DFT results

Co3N [P6_322, No. 182], XPS N 1s signal, reference: TiN, in space group 225 by r²SCAN → binding energy below the Fermi energy 398.28 eV, core-level ΔEb 1.11 eV, initial-state contribution to the core-level shift 1.44 eV, final-state contribution to the core-level shift -0.33 eV